Simulation summary

At the HSE level, NaAgInCl<sub>6</sub> (P312, no. 149) shows a calculated band gap of 0.4 eV.